Computed values

[TASK on r2SCAN+rVV10 geometries] RuO₂(101)/PbZr₀.₅Ti₀.₅O₃(001)/RuO₂(101) capacitor (P4mm film, O-terminated electrodes) under short-circuit conditions, 11 cation planes thick, ending in (Zr,Ti)O2, ordered alloy, rutile RuO2 strained to fit the film, abrupt single-domain model (remark: the same calculation in HSE06 missed its lab check; the electrode is strained by up to 5.5%; an electrode reconstructed; sensitive to spin): electron barrier (interface that the polarization points away from) = 2.74 eV, electron barrier (interface that the polarization points toward) = 1.37 eV, hole barrier (interface that the polarization points away from) = 0.70 eV, hole barrier (interface that the polarization points toward) = 2.07 eV
[PBEsol] La- and Ta-codoped o-Hf₀.₅Zr₀.₅O₂ (Pca2₁), La at 6.25% and Ta at 6.25% of the cation sublattice, (001) film, in-plane biaxial strain -2%, a single quasi-random Hf₁₄Zr₁₄La₂Ta₂O₆₄ configuration, best (lowest) unconstrained path found for reversing P in 32 f.u. (remark: not checked against measurements): switching barrier = 25.7 meV per formula unit
[HSE06 on r2SCAN geometries] low-density amorphous structure of InGaZnO₄ at 4.75 grams per cubic centimetre, O atom (of those within 4 Å) whose 1s level changes most at an O vacancy holding one H (charge -1; with two electrons trapped on metals) (remark: such values missed their lab check; a learned potential made the glass; most sites may ionize in a larger cell; some sites aren't minima in HSE06; some sites include a lasting rearrangement of the glass; most sites are probably less stable than at charge +1): size of the quadrupole coupling C_Q of ¹⁷O (mean over the 3 sites where it's bonded to 2 In, 1 Ga and 1 Zn) = 2.61 MHz
[r2SCAN on HSE06 geometries] monoclinic HfO2 (P21/c), N on O's site next to interstitial Cu, charge +1, spin 1/2, on the O site with 3 Hf at a mean 2.08 Å, about C1 symmetry, nucleus: Hf with 6 O at 2.05 to 2.25 Å, 1 N at 2.10 Å and 1 Cu at 2.52 Å, 2.52 Å from the atom with the most spin: net spin on the atom (in its Voronoi cell) = 0.001 electrons